## CH3(a) → CH2(a) + H(a) on the Al-terminated (100) face of NiAl
rev-vdW-DF2 results
remark: this method missed its lab check
activation barrier from the adsorbed reactant: 1.30 eV

## hexagonal MoP (P-6m2, hexagonal), interstitial manganese diffusion
r2SCAN results
Bader charge of Mn (at the transition state): 0.48 e
magnetic moment of Mn (at the transition state): 2.27 μB
relaxation volume (at the transition state): 16.8 Å³
shortest Mn-Mo distance (at the transition state): 2.22 Å
shortest Mn-P distance (at the transition state): 2.45 Å

## bare (10-10) surface of wurtzite ZnO, reaction AlMe2* → AlMe* + Me* (further dissociation; following AlMe3 → AlMe2* + Me*; the grafted Al is bonded to two O and one Zn of the surface), 1.34 nm² surface cell
RPBE//r²SCAN+rVV10 results
remark: not checked against measurements
reaction energy: -0.15 eV

## a-In–Ga–Zn–O with cation ratio In:Ga:Zn = 1:3:2, O atom (bonded to 2 In and 2 Ga; 2.42 Å from the defect) at an O vacancy (charge +2; the missing O was bonded to 1 In, 2 Ga and 1 Zn; nearest metals In at 2.1 Å, Zn at 2.3 Å, Ga at 2.4 Å, Ga at 2.4 Å and In at 2.8 Å)
r2SCAN results
remark: not checked against measurements; a learned potential made the glass; without the cell's charged background, about 0.2 eV higher per unit of positive charge; with the core hole its sign may differ
initial-state O 1s binding-energy shift (relative to its element's mean in the defect-free film): 0.79 eV
initial-state O 1s binding-energy shift (relative to the same atom without the defect): 0.58 eV

## aqueous oxidation of the Si-H bond of SiF3-H by peracetic acid with HF, +3 explicit H2O, [preassociated etchant] = 1 M, stepwise oxidation
LC-ωPBE-D3(BJ)/SMD//B3LYP-D4 results
remark: this method missed its lab check; the change with temperature is unreliable
log10 of the Eyring rate per bond in s⁻¹ (80 °C, 1 mol/L of preassociated etchant): -1.8

## β-Ga2O3 (C2/m), Al on Ga's site next to Zn on Ga's site, charge +1, spin 1, on the Ga site with 4 O at a mean 1.84 Å and the Ga site with 6 O at a mean 2.00 Å, about C1 symmetry, nucleus: Al with 6 O at 1.87 to 1.99 Å, part of the defect, 1.97 Å from the atom with the most spin
r²SCAN on HSE06 geometries results
quadrupole coupling eQVzz/h of ²⁷Al: 2.76 MHz
net spin on the atom (in its Voronoi cell): -0.006 electrons

## a-In–Ga–Zn–O with cation ratio In:Ga:Zn = 10:1:1, O atom (bonded to 4 In; 3.04 Å from the defect) at an O vacancy holding one H (charge +1; as H on metal; the missing O was bonded to 2 In and 1 Ga; nearest metals Ga at 2.0 Å, In at 2.3 Å, In at 2.7 Å, Zn at 3.7 Å and Ga at 3.8 Å)
HSE06 on r²SCAN geometries results
remark: such values missed their lab check; a learned potential made the glass
quadrupole coupling C_Q of ¹⁷O: -3.79 MHz

## OH-terminated α-cristobalite SiO2(101) bearing 4.9 single Si–OH groups per square nanometer, C atom (bonded to 3 H and C; one of 9 alike) of intact adsorbed Ga(tBu)3, coverage 0.61 × 10¹⁴ cm⁻²
HSE06 ΔSCF on r²SCAN+rVV10 geometries results
remark: its lab check passed, but had no case like this
core-level C 1s binding energy (from the vacuum level of the adsorbate-free surface, calibrated to one measured line): 289.40 eV